Computed values

Compound & Space group & System & Theory & Remark & Result \\
\hline
tetragonal ordered GaSb0.5P0.5 & I-42d & antisite Sb on the Ga sublattice, at the allowed chemical potentials that minimize its formation energy & r²SCAN with HSE06 band edges & further charges may be stable & defect formation energy at the valence band maximum (q = +2) 0.79 eV; defect formation energy at the valence band maximum (q = +1) 1.22 eV; defect formation energy at the valence band maximum (q = 0) 2.00 eV; defect formation energy at the valence band maximum (q = -1) 3.55 eV; defect formation energy at the valence band maximum (q = -2) 5.11 eV; defect formation energy at the valence band maximum (q = -3) 7.14 eV \\
rhombohedral B6 Ba2 Mn1 O12(10-11) surface & R-3 & O termination above O & r²SCAN+U & - & γ_surf 0.59 J/m² \\
orthorhombic CaZrO3 & Pnma & antisite Zr on the Ca sublattice & HSE06 & further charges may be stable & ZPL for capture of a valence-band hole (initial charge state +1) 5.24 eV; reorganization energy for hole capture by the q = +1 defect 1.41 eV; mean phonon energy ħω for hole capture at q = +1 56 meV; classical activation energy for non-radiative capture of a hole by the defect with charge +1 2.60 eV; Eem (radiative h⁺ capture, initial charge +1) 3.83 eV; full width at half maximum of the emission band at room temperature for hole capture at charge +1 0.74 eV \\
Ti3CO2 & Fddd & (001) surface, ending in half a plane of Ti2O2 over Ti2CO & r²SCAN & - & direction-averaged surface stress (tensile positive) 1.1 N/m \\
Zr0.75Sc0.25Au3 & Pmmn & chemically disordered alloy & r²SCAN & - & cell volume per atom 18.2 Å³/atom \\
orthorhombic Cu1 La2 Rh1 Zn4(100) surface & Amm2 & half a layer of Zn termination above Zn and LaRh & r²SCAN & - & E_vac − EF 3.88 eV \\
3C-SiC & F-43m & P dopant on a Si site neighboring a P dopant on a Si site & HSE06 & - & association energy (> 0 is attractive) for P(Si)^+ + P(Si)^+ -> (P(Si)–P(Si))^2+ -0.48 eV \\
La3InO6 & Cmc21 & In vacancy & r²SCAN with HSE06 band edges & further charges may be stable & (+/2+) charge transition level above the VBM 1.07 eV; (+/2+) charge transition level below the CBM 3.21 eV; (0/+) charge transition level above the VBM 1.26 eV; (0/+) charge transition level below the CBM 3.02 eV; (−/0) charge transition level above the VBM 1.47 eV; (−/0) charge transition level below the CBM 2.80 eV \\